According to HSE12s, a (11-20)-oriented surface of ScZrN2 in R-3m, no. 166 (4.8 Å thick film) has a work function of 2.49 eV.
According to r2SCAN+rVV10, tin replacing gallium (Sn(Ga)) in Sc2Ni4GaGe3 in P-4m2, no. 115 (on 1 of 4 sublattice sites) has a density of states within about 0.4 eV of the Fermi level of 0.574 states/eV per atom.
At the r2SCAN+rVV10 level, RhPtAg in P2/m, no. 10 shows a volume of 15.1 Å³/atom.
At the HSEsol level, Mg3La3Pt2Pd in P-62m, no. 189 shows a density of states within about 0.2 eV of the Fermi level of 0.615 states/eV per atom.
According to PBEsol, the neutral niobium vacancy (V(Nb)) in NbCoTe2 in P3m1, no. 156 (36-atom supercell, elemental reference states) (remark: doubtful: it includes the strain energy of another functional's geometry) has a defect formation energy of 3.17 eV.
At the SevenNet-l3i5 (machine-learned potential) level, carbon replacing nitrogen (C(N)) in Sr4CaB3N6 in Im-3m, no. 229 (on 1 of 12 sublattice sites) shows a substitution energy of 2.16 eV.
At the LDA level, Zr2Si in I4/mcm shows a density of states within about 0.4 eV of the Fermi level of 0.620 states/eV per atom.
According to HSE06, the (10-10) surface of CoPt5 in P-62m (8.2 Å film) has a density of states within about 0.2 eV of the Fermi level of 0.415 states/eV per atom, a spin polarisation near the Fermi level of -50.63 % and a largest spin moment on one atom of 2.579 μB.